Simulation summary

Within DFT (r2SCAN), CeAgAl3 in I4mm, tetragonal is found to have a DOS at EF of 0.29 per eV per atom.